DFT results

Zn<sub>8</sub>PtPd<sub>25</sub>La<sub>12</sub> in Pm-3m, #221 by r²SCAN → a-axis lattice constant 9.712 angstrom
Zr2Ti2Cr3N7 in R3m, S substituting for N (site 4 of 7), 14.3% S by PBEsol → a-axis lattice constant 3.076 angstrom, cell length c 53.03 angstrom, mean dopant–neighbour distance over the 6 closest atoms 2.501 angstrom, volume change per atom 7.339 %
MAX-phase GaV<sub>2</sub>C, Fe-for-vanadium substitution (Fe<sub>V</sub>), 6.25% Fe by r²SCAN → a-axis lattice constant 2.920 angstrom, cell length c 12.74 angstrom, mean dopant–neighbour distance over the 3 closest atoms 2.024 angstrom, volume change per atom -0.210 %
Cd3Hg2Te5 in Cm, Sb substituting for Te (site 2 of 5), 1 in 15 by r²SCAN → a-axis lattice constant 15.39 angstrom, cell length b 4.645 angstrom, cell length c 11.34 angstrom, mean dopant–neighbour distance over the 4 closest atoms 2.747 angstrom, volume change per atom -0.378 %
GaNiZr in P-62m, #189 by r²SCAN → a-axis lattice constant 6.854 angstrom, cell length c 3.439 angstrom, ρ<sub>calc</sub> 7.820 g/cm³, mean nearest-neighbour distance 2.572 angstrom, minimum atomic pair distance r<sub>min</sub> 2.469 angstrom
InGa3P2As2 in Amm2, Se substituting for As, 1 in 8 by r²SCAN → a-axis lattice constant 4.057 angstrom, cell length b 7.990 angstrom, cell length c 11.38 angstrom, mean dopant–neighbour distance over the 4 closest atoms 2.596 angstrom, volume change per atom 0.970 %
ordered GaSe<sub>0.625</sub>S<sub>0.375</sub> in P3m1, #156, Zn-for-Ga substitution (Zn<sub>Ga</sub>) (site 2 of 8), 1 in 24 by r2SCAN+D3(BJ) → a-axis lattice constant 3.701 angstrom, cell length c 31.31 angstrom, mean dopant–neighbour distance over the 4 closest atoms 2.371 angstrom, volume change per atom -0.824 %
IrWNb<sub>6</sub> in Amm2, #38 by r²SCAN → a-axis lattice constant 4.572 angstrom, cell length b 6.488 angstrom, cell length c 9.198 angstrom
Ge<sub>2</sub>Si<sub>5</sub>C in I-4, #82 by r²SCAN → a-axis lattice constant 5.225 angstrom, cell length c 10.32 angstrom, ρ<sub>calc</sub> 3.510 g/cm³, mean nearest-neighbour distance 2.107 angstrom, mean bond length at the Ge site for 4-fold coordination 2.400 angstrom
K<sub>2</sub>MgH<sub>4</sub>Cr<sub>2</sub>O<sub>10</sub> in P-1, #2, Cl-for-O substitution (Cl<sub>O</sub>) (site 2 of 5), 1 in 20 by HSE06 → a-axis lattice constant 5.831 angstrom, cell length b 6.590 angstrom, cell length c 7.747 angstrom, mean dopant–nearest-neighbour distance 2.207 angstrom, volume change per atom 4.952 %
Sn5Si3Ge8 in Pm, P substituting for Ge (site 2 of 8), 12.5% P by r²SCAN → a-axis lattice constant 7.171 angstrom, cell length b 4.199 angstrom, cell length c 13.62 angstrom, mean dopant–neighbour distance over the 4 closest atoms 2.521 angstrom, volume change per atom -0.647 %
Fe2GaAl in Pm-3m by r²SCAN → a-axis lattice constant 5.870 angstrom